According to transition-state theory on HSE06-D3(BJ)//r2SCAN+rVV10, the reaction O-H* + MoCl5 → O-MoCl4* + HCl at a full inhibitor layer of (dimethylamino)trimethylsilane (bound by SiMe3(NMe2) + H* → SiC3H9* + C2H7N; 2.8 per nm²), less one molecule per cell, on amorphous SiO2 with 4.1 OH/nm² (10 Pa gas pressure, 1.45 nm² cell) (remark: not checked against measurements; one patch of a glass that a learned potential made; the slab has a lower form; with estimated vibrations) has a log10 of the net rate per site in s⁻¹ at 250 °C, for this reaction in the absence of competing ones of -2.2, a log10 of the net rate per site in s⁻¹ at 400 °C, for this reaction in the absence of competing ones of -1.9 and a log10 of the net rate per site in s⁻¹ at 550 °C, for this reaction in the absence of competing ones of -1.6.

At the transition-state theory on r2SCAN+rVV10 level, the reaction [C6H6N]* + Zr(NMe2)4 → NMe2* + [C6H6N]Zr(NMe2)3 (Zr(NMe2)4 = tetrakis(dimethylamido)zirconium) at a full inhibitor layer of aniline (bound by aniline → C6H6N* + ½ H2; 4.5 per nm²) on pristine TiN(100) (10 Pa gas pressure, 1.78 nm² cell) (remark: not checked against measurements; from a constrained structure, not a true saddle; its electronic state is in doubt; the final products' energy is unknown; with estimated vibrations) shows a log10 of the net rate per site in s⁻¹ at 150 °C, for this reaction in the absence of competing ones of -47.0, a log10 of the net rate per site in s⁻¹ at 250 °C, for this reaction in the absence of competing ones of -39.5 and a log10 of the net rate per site in s⁻¹ at 350 °C, for this reaction in the absence of competing ones of -34.3.